We ran HSE06 on Nb5Mo (P-3m1) and found that its formation energy is -0.04 eV/atom. We ran GGA-PBEsol on B1 Br1 O3 Sr2 (No. 150) and found that its formation energy is -2.67 eV/atom.